Simulation summary

| Formula | Case | Theory | Remark | Forward barrier from the adsorbed state [eV] | TS energy relative to isolated reactants [eV] | Reverse energy barrier from the product state before desorption [eV] | Overall barrier for reaction and desorption, taken as the largest uphill energy difference from any earlier to any later state [eV] |
|---|---|---|---|---|---|---|---|
| α-cristobalite SiO2(101) with a single-silanol surface concentration of 4.9 × 10¹⁴ cm⁻² | reaction O-Sn(NMe2)2(OH)* + H2O → O-Sn(NMe2)(OH)2* + HNMe2 (co-reactant's ligand exchange; following O-H* + Sn(NMe2)4 → O-Sn(NMe2)3* + HNMe2 and then O-Sn(NMe2)3* + H2O → O-Sn(NMe2)2(OH)* + HNMe2; the grafted Sn is bonded to one O of the surface), A_cell = 1.63 nm² | HSE06-D3(BJ)//r2SCAN+rVV10 with a ωB97M-V cluster correction | r2SCAN+rVV10 missed its lab check on barriers | 0.44 | -0.34 | 1.05 | 1.21 |